Relaxed structures from a DFT study of the reaction Ru(PhEt)(chd)* → Ru(cyclo[C(CH2CH2)CHCHCHCHCH])(chd)* + H* on Ru(10-15) precovered with 5.9 O per nm²

They can include metastable forms and reference structures, such as a clean host or a free molecule. Learned potentials proposed many of the starting structures, and made any amorphous part.

A slab (O10Ru100), relaxed in rev-vdW-DF2 with the first 50 atoms held:
110
Lattice="14.2115 0 0 -6.4626 11.9131 0 0 0 25" pbc="T T F"
Ru 7.378 0.919 6
Ru 6.086 3.301 6
Ru 4.793 5.684 6
Ru 3.501 8.067 6
Ru 2.208 10.449 6
Ru 0.273 0.148 6.134
Ru -1.02 2.53 6.134
Ru -2.312 4.913 6.134
Ru -3.605 7.296 6.134
Ru -4.897 9.678 6.134
Ru 4.793 1.058 6.803
Ru 3.501 3.441 6.803
Ru 2.208 5.824 6.803
Ru 0.916 8.206 6.803
Ru -0.377 10.589 6.803
Ru 11.899 0.287 6.937
Ru 10.607 2.67 6.937
Ru 9.314 5.053 6.937
Ru 8.022 7.435 6.937
Ru 6.729 9.818 6.937
Ru 2.208 1.198 7.607
Ru 0.916 3.581 7.607
Ru -0.377 5.963 7.607
Ru -1.669 8.346 7.607
Ru -2.962 10.729 7.607
Ru 9.314 0.427 7.741
Ru 8.022 2.81 7.741
Ru 6.729 5.192 7.741
Ru 5.437 7.575 7.741
Ru 4.144 9.957 7.741
Ru -0.377 1.338 8.411
Ru -1.669 3.72 8.411
Ru -2.962 6.103 8.411
Ru -4.254 8.485 8.411
Ru -5.547 10.868 8.411
Ru 6.729 0.567 8.544
Ru 5.437 2.949 8.544
Ru 4.144 5.332 8.544
Ru 2.852 7.714 8.544
Ru 1.559 10.097 8.544
Ru 11.25 1.477 9.214
Ru 9.957 3.86 9.214
Ru 8.665 6.242 9.214
Ru 7.372 8.625 9.214
Ru 6.08 11.008 9.214
Ru 4.144 0.706 9.348
Ru 2.852 3.089 9.348
Ru 1.559 5.471 9.348
Ru 0.267 7.854 9.348
Ru -1.026 10.237 9.348
Ru 8.673 1.616 9.996
Ru 7.378 4 9.997
Ru 6.079 6.372 10.017
Ru 4.792 8.767 10.03
Ru 3.487 11.147 10.002
Ru 1.551 0.847 10.104
Ru -1.007 5.615 10.132
Ru -2.334 7.993 10.094
Ru -3.593 10.349 10.13
Ru 0.304 3.23 10.173
Ru 6.051 1.758 10.784
Ru 4.807 4.146 10.816
Ru 3.478 6.491 10.803
Ru 2.184 8.904 10.822
Ru 0.903 11.281 10.799
Ru 13.129 0.978 10.924
Ru 11.852 3.34 10.918
Ru 10.608 5.735 10.917
Ru 9.309 8.124 10.92
Ru 7.989 10.518 10.945
Ru 3.513 1.869 11.635
Ru 0.887 6.617 11.611
Ru -1.655 11.435 11.643
Ru 9.297 3.549 11.727
Ru 7.974 5.876 11.739
Ru 6.763 8.26 11.682
Ru -0.381 9.053 11.664
Ru 10.622 1.178 11.809
Ru 2.153 4.278 11.759
Ru 5.443 10.635 11.816
Ru -4.235 11.487 12.339
Ru -0.433 4.465 12.373
Ru -1.726 6.757 12.357
Ru -3.128 9.21 12.437
Ru 7.975 1.269 12.542
Ru 0.892 1.956 12.461
Ru 6.76 3.623 12.458
Ru 5.527 5.995 12.514
Ru 4.173 8.525 12.52
Ru 2.886 10.742 12.69
Ru 11.203 4.619 13.117
Ru 9.892 6.856 13.085
Ru 5.563 1.458 13.242
Ru 12.597 2.175 13.174
Ru 8.644 9.397 13.169
O 2.606 1.286 13.324
Ru 4.232 3.788 13.267
O -1.498 8.471 13.307
Ru 1.562 8.641 13.327
Ru 0.337 10.96 13.255
Ru 7.385 11.635 13.273
Ru 2.924 6.143 13.401
O 9.598 0.692 13.506
O 4.595 10.186 13.599
O 2.374 4.292 13.796
O 4.601 7.087 13.887
O -1.408 3.995 14.07
O -0.063 1.455 14.174
O 1.857 7.358 14.567
O 7.803 10.251 14.592
